[ωB97M-V//r2SCAN+rVV10] (2,4-dimethylpentadienyl)(ethylcyclopentadienyl)ruthenium adsorbed on α-cristobalite SiO2(101) with 4.9 single silanols per nm², coverage 0.61 per nm², intact (remark: the same calculation in r2SCAN+rVV10 missed its lab check): Ead (negative values indicate attraction to the surface) = -1.10 eV